Calculated properties

Calculations on a Cl atom (bonded to 3 Nb of the surface) of the adsorbed product of the step MoCl5 → MoCl4* + Cl* on bare Nb(110) surface (coverage = 0.81/nm2) with r²SCAN on r²SCAN+rVV10 geometries (remark: the product may have lower forms) yield a Bader atomic charge q(Cl) in the electronic ground state of -0.74 e, a Bader charge on Cl in the core-hole state, including the charge of the hole of -0.16 e and a number of electrons gained by the adsorbate on core-hole formation from Bader analysis, which overestimates the charge transfer of 0.48.